DFT results

Compound  Symmetry  System  Method  Remark  Result
tetragonal Sr$_2$HfSnO$_6$  I4/m  biaxial ε$_∥$ = -1.5%, (001) plane  PET-OMat-S (machine-learned potential)  -  strain-induced change in total energy 5.427 meV per atom; mean in-plane stress σ$_∥$ (positive = tensile) -4.282 GPa
tetragonal Ba$_2$TiSnO$_6$  P4mm  biaxial ε$_∥$ = +2%, (001) plane  rigid-ion Morse (force field)  doubtful  strain-induced change in total energy 8.204 meV per atom; mean in-plane stress σ$_∥$ (positive = tensile) 4.736 GPa
orthorhombic Li$_2$GeO$_3$  Cmc2$_1$  biaxial ε$_∥$ = -0.5%, (010) plane  PBE  -  strain-induced change in total energy 0.232 meV per atom; mean in-plane stress σ$_∥$ (positive = tensile) -0.706 GPa
trigonal YInAlN$_3$  P3m1  biaxial ε$_∥$ = -2%, (0001) plane  PBEsol  -  strain-induced change in total energy 13.29 meV per atom; mean in-plane stress σ$_∥$ (positive = tensile) -9.116 GPa
hexagonal Mn$_2$IrCoGe$_2$  P$\bar{6}$m2  biaxial ε$_∥$ = -2%, (0001) plane  MACE-MPA-0 (machine-learned potential)  -  strain-induced change in total energy 15.23 meV per atom; mean in-plane stress σ$_∥$ (positive = tensile) -9.295 GPa
rhombohedral FeCoAl$_2$As$_2$  R$\bar{3}$m  under biaxial strain of +2% in the (11$\bar{2}$0) plane, other dimensions fixed  PBE  doubtful  strain-induced change in total energy 10.02 meV per atom
InGa3As2Sb2  Amm2  +4.5% biaxial strain in the (010) plane, other dimensions held  r2SCAN  -  strain-induced change in total energy 41.46 meV per atom; mean in-plane stress σ$_∥$ (positive = tensile) 4.958 GPa
orthorhombic TaNb$_3$C$_4$  Pmmm  -1.5% [001] uniaxial strain  r2SCAN  doubtful  strain-induced change in total energy 3.738 meV per atom
tetragonal LiInO$_2$  -  biaxial ε$_∥$ = +1.2%, (001) plane  PET-OMAD-S (machine-learned potential)  -  strain-induced change in total energy 2.235 meV per atom; mean in-plane stress σ$_∥$ (positive = tensile) 2.613 GPa
hexagonal BaTiO3  P63/mmc  +6.75% shear strain between [0001] and [1-100]  rigid-ion Morse (force field)  -  strain-induced change in total energy 12.12 meV per atom; τ$_{shear}$ 4.322 GPa
rhombohedral Co$_4$SiGe$_3$  R3  biaxial ε$_∥$ = +2%, (0001) plane  PBEsol  -  strain-induced change in total energy 10.29 meV per atom; mean in-plane stress σ$_∥$ (positive = tensile) 7.023 GPa
orthorhombic Cu$_3$Al$_5$  Pmm2  -2.25% [001] uniaxial strain  PBE  doubtful  strain-induced change in total energy 1.352 meV per atom
SnSi7C8  P3m1  -0.8% biaxial strain in the (0001) plane  GFN1-xTB (tight binding)  -  strain-induced change in total energy 2.299 meV per atom; mean in-plane stress σ$_∥$ (positive = tensile) -4.063 GPa
orthorhombic ZrTiO$_4$  Cmmm  +2% [100] uniaxial strain  PET-OMat-S (machine-learned potential)  -  strain-induced change in total energy 4.745 meV per atom; uniaxial stress (tension positive) 6.357 GPa
Mo$_2$SSe$_3$  -  2D form, uniaxial Δa/a$_0$ = +3.2%, with a the shortest lattice vector  LDA  -  strain-induced change in total energy 10.64 meV per atom; uniaxial stress (tension positive) 3.401 N/m
W2MoTe2SSe3  -  sheet, +1.5% biaxial strain in its plane  CHGNet 0.3.0+D3(BJ) (machine-learned potential)  -  strain-induced change in total energy 4.535 meV per atom; mean in-plane stress (σ$_{xx}$ + σ$_{yy}$)/2 (negative in compression) 1.520 N/m
hexagonal NbSi$_2$  -  -1.5% [1$\bar{1}$00] uniaxial strain  PET-OMat-S (machine-learned potential)  -  strain-induced change in total energy 3.064 meV per atom; uniaxial stress (tension positive) -4.552 GPa
Pb2RuNbO6  P4/mmm  +2% biaxial strain in the (001) plane, other dimensions held  MACE-MPA-0 (machine-learned potential)  -  strain-induced change in total energy 11.95 meV per atom; mean in-plane stress σ$_∥$ (positive = tensile) 6.724 GPa
orthorhombic Fe$_3$Ga$_3$N$_4$Cl$_4$  Imm2  under biaxial strain of +2.4% in the (001) plane, other dimensions fixed  MACE-MPA-0 (machine-learned potential)  -  strain-induced change in total energy 9.877 meV per atom; mean in-plane stress σ$_∥$ (positive = tensile) 4.096 GPa
W2MoSi6  C222  -1% biaxial strain in the (010) plane  PBEsol  -  strain-induced change in total energy 4.565 meV per atom; mean in-plane stress σ$_∥$ (positive = tensile) -5.483 GPa
cubic Na$_2$Te  Fm$\bar{3}$m  +1.6% [111] uniaxial strain  MACE-MPA-0+D3(BJ) (machine-learned potential)  -  strain-induced change in total energy 0.799 meV per atom; uniaxial stress (tension positive) 0.527 GPa
orthorhombic Sn$_3$Ge$_3$Si$_2$  Pmm2  +2% strain along the [010] axis, no transverse cell relaxation  GFN1-xTB (tight binding)  -  strain-induced change in total energy 3.686 meV per atom; uniaxial stress (tension positive) 2.170 GPa
α-LiAlO$_2$  -  biaxial ε$_∥$ = +2%, (0001) plane  PBE  -  strain-induced change in total energy 8.885 meV per atom; mean in-plane stress σ$_∥$ (positive = tensile) 8.740 GPa
trigonal MgCd$_5$Se$_3$Te$_3$  P3m1  +1% [0001] uniaxial strain  PBEsol  -  strain-induced change in total energy 0.462 meV per atom; uniaxial stress (tension positive) 0.536 GPa
trigonal WMoS$_2$Te$_2$  P3m1  biaxial ε$_∥$ = +4.5%, (0001) plane  PBE+D3(BJ)  -  strain-induced change in total energy 51.09 meV per atom; mean in-plane stress σ$_∥$ (positive = tensile) 8.288 GPa
rhombohedral CoNi$_3$Al$_4$  R$\bar{3}$m  biaxial ε$_∥$ = +1.5%, (0001) plane  EAM (force field)  -  strain-induced change in total energy 5.587 meV per atom; mean in-plane stress σ$_∥$ (positive = tensile) 5.122 GPa
B2AsSb  R3m  -1% uniaxial strain along [0001]  MACE-MPA-0+D3(BJ) (machine-learned potential)  -  strain-induced change in total energy 0.950 meV per atom; uniaxial stress (tension positive) -1.922 GPa
18R-ZnS  R3m  -0.5% [0001] uniaxial strain  PET-MAD-S 1.6 (machine-learned potential)  -  strain-induced change in total energy 0.175 meV per atom; uniaxial stress (tension positive) -0.586 GPa
rhombohedral Ti$_4$CrC$_5$  R$\bar{3}$m  biaxial ε$_∥$ = -0.5%, (0001) plane  MACE-MPA-0 (machine-learned potential)  -  strain-induced change in total energy 0.857 meV per atom; mean in-plane stress σ$_∥$ (positive = tensile) -2.848 GPa
orthorhombic SbSI  Pnma  shear strain of +4.5% between the [010] and [100] directions  PET-OMAD-S+D3(BJ) (machine-learned potential)  -  strain-induced change in total energy 3.443 meV per atom; τ$_{shear}$ 0.941 GPa
orthorhombic Mg$_2$ZrO$_4$  Imma  +2% [010] uniaxial strain  MACE-MPA-0 (machine-learned potential)  -  strain-induced change in total energy 3.260 meV per atom; uniaxial stress (tension positive) 4.239 GPa
trigonal InGaN$_2$  P3m1  biaxial ε$_∥$ = +3%, (11$\bar{2}$0) plane  PET-OMAD-S (machine-learned potential)  -  strain-induced change in total energy 20.97 meV per atom; mean in-plane stress σ$_∥$ (positive = tensile) 8.222 GPa